DFT results

trigonal potassium iridium sulfide (KIrS$_2$) [P-3m1, trigonal], (11-20) facet, slab thickness = 14.7 Å; DFT-PBEsol; E$_{vac}$ − E$_{CBM}$: 2.9 eV